First-principles data

GGA-PBEsol gives the neutral Sn vacancy (VSn) (10-fold site) in PdNi$_{2}$Sn$_{4}$ (R$\bar{3}$m) (28-atom supercell, referenced to the pure elements) a defect formation energy of 1.65 eV.

HSE gives the neutral W vacancy (VW) (next to 6 Mo and 2 W) in Nb$_{2}$W$_{3}$Mo$_{2}$ (R$\bar{3}$m) (28-atom supercell, referenced to the pure elements) (remark: doubtful: it includes the strain energy of another functional's geometry) a defect formation energy of 5.70 eV.

HSE predicts that the neutral Cu vacancy (VCu) in ScCuIn (P6$_{3}$/mmc) (36-atom supercell, referenced to the pure elements) (remark: doubtful: it includes the strain energy of another functional's geometry) has a defect formation energy of 1.21 eV.

GGA-PBEsol predicts that a neutral Ga interstitial in Ba2AgGa4Ge3 (P-4m2) (30-atom cell, from the pure elements) has a defect formation energy of 1.34 eV.

r²SCAN predicts that the neutral Ir vacancy (VIr) in pyrochlore gadolinium iridate (44-atom supercell, referenced to the pure elements) has a defect formation energy of 4.02 eV.

DFT-LDA predicts that neutral Cd on the Mg site (CdMg) in ordered Mg$_{0.75}$Cd$_{0.25}$Se (P$\bar{4}$3m) (32-atom supercell, referenced to the pure elements) (remark: doubtful: it includes the strain energy of another functional's geometry) has a defect formation energy of 1.55 eV.

r²SCAN predicts that a neutral B vacancy (site 3 of 3) in NbW2MoB4 (Amm2) (24-atom cell, from the pure elements) has a defect formation energy of 1.19 eV.

SevenNet-0 (machine-learned potential) gives neutral Al on the Ga site (AlGa) in Fe$_{5}$GaAl$_{2}$ (I4/mmm) (32-atom supercell, referenced to the pure elements) a defect formation energy of -0.47 eV.